Simulation summary

| compound | space group | theory | DOS near EF (about ±0.2 eV) [states/eV per atom] |
|---|---|---|---|
| Ti3NbMoAl3 | P4mm | rMS-RPBEl | 1.104 |